First-principles data

orthorhombic lanthanum lutetium oxide (No. 62) by r²SCANh → atomic volume 14.6 Å³ per atom
triclinic MgPdF<sub>6</sub> (No. 2) by r²SCAN+rVV10 → bulk elastic modulus 36 GPa
tetragonal Y<sub>5</sub>Mg<sub>2</sub>H<sub>8</sub> (No. 139) by DFT (r2SCAN) → computed bandgap energy 0.00 eV
hexagonal hafnium silicate (No. 181) by DFT-PBE → density 5.70 g/cm³, formation energy ΔE<sub>cp</sub> relative to the most competing phases 227 meV/atom, atomization energy per atom 6.82 eV atom⁻¹; vs experiment: HfSiO4 (hafnon, zircon type, I41/amd): density 7 g/cm³